With HSE, we obtain for O interstitial near the amorphous HfO<sub>2</sub>/amorphous InGaZnO<sub>4</sub> interface (a-InGaZnO<sub>4</sub>, distance to interface 1: 1.6 Å, bonded neighbors at q = 0: 1 In, 1 O, 1 Zn, at q = -2: 1 Hf, 1 In, 1 Zn) (remark: one site in one model; a metastable level; includes a wider rearrangement of the stack; not converged with the cell's size; this method missed its lab check; includes rebonding) a charge transition level above the a-InGaZnO<sub>4</sub> VBM for -1 → -2, at the fixed geometry of the initial charge state of 3.37 eV, a relaxation energy after the vertical transition from charge -1 to -2 of 2.05 eV and a ΔQ (-1/-2) of 20.6 amu^½ Å.
With HSE, we obtain for nitrogen substituting for oxygen near the interface of amorphous SiO<sub>2</sub> on amorphous InGaZnO<sub>4</sub> (at a depth of 6.5 Å in amorphous InGaZnO<sub>4</sub> from interface 1, with 1 Ga, 1 In and 1 Zn nearest neighbors) (remark: one site in one model; a metastable level; the glass itself may hold the carrier; includes a wider rearrangement of the stack; not converged with the cell's size; an unsure charge correction; this method missed its lab check; includes rebonding) a charge transition level above the a-InGaZnO<sub>4</sub> VBM for +2 → +3, at the fixed geometry of the initial charge state of -0.10 eV, a relaxation energy after the vertical transition from charge +2 to +3 of 2.35 eV and a ΔQ (+3/+2) of 39.5 amu^½ Å.